First-principles data

Formula, Symmetry, Method, Result
CsIn3, "I-4m2, No. 119", DFT-r2SCAN, "electrons per atom (filled shells, Cs 5p) 5.9; band centre from the valence band top (filled shells, Cs 5p) -10.35 eV; electrons per atom (filled shells, In 5s) 1.1; band centre from the valence band top (filled shells, In 5s) -5.49 eV; electrons per atom (filled shells, In 5p) 2.1; band centre from the valence band top (filled shells, In 5p) -2.62 eV"
SrCu(TeO3)2, "C2/c, No. 15", r2SCAN+U, nearest neighbours (Te–O) 1.83 Å; nearest neighbours (Cu–O) 1.93 Å; nearest neighbours (Sr–O) 2.58 Å
NpHAt2, "R3m, No. 160", r2SCAN+rVV10, "sizes of spin moments (with spin-orbit coupling, Np) 3.31 μB"
AgCdAsO4, "Fdd2, No. 43", DFT-r2SCAN, energy above hull 0.0 meV/atom; cohesive energy 3.78 eV/atom; density 6.25 g/cm³
Tl5TaS4Cl2, Amm2, r2SCAN+rVV10, electron mass (along b) 0.69 m_e; electron mass (along a) 1.0 m_e; electron mass (along c) 1.1 m_e
TaV5C4, "C2/m, No. 12", DFT-r2SCAN, permittivity at 633 nm (ε1) 2.7; permittivity at 633 nm (ε2) 21
Cs2LaPu3O12, "C2/m, No. 12", r2SCAN+U, mean Bader basin volume (Cs) 38.5 Å³; mean Bader basin volume (La) 18.7 Å³; mean Bader basin volume (Pu) 13.8 Å³; mean Bader basin volume (O) 15.9 Å³
BaAuIn2Si, "I4mm, No. 107", DFT-r2SCAN, formation energy -0.54 eV per atom
cubic thallium iodide, -, r2SCAN+rVV10, distance to the next valence band 0.34 eV
Sr3Ge3Si, "C2/m, No. 12", DFT-r2SCAN, states at the Fermi level 0.34 per eV per atom
EuBiW2O9, "Pnma, No. 62", DFT-r2SCAN, field gradient Vzz (Bi) -39.0 ×10²¹ V/m²; field gradient's asymmetry (Bi) 0.48; quadrupole coupling size (Bi) 398 MHz; highest NQR line (Bi) 65.1 MHz
CoSb2O3Br2, "P-1, No. 2", r2SCAN+U+rVV10, mean Bader charge (Co) 1.35 e; mean Bader charge (Sb) 1.88 e; mean Bader charge (O) -1.29 e; mean Bader charge (Br) -0.61 e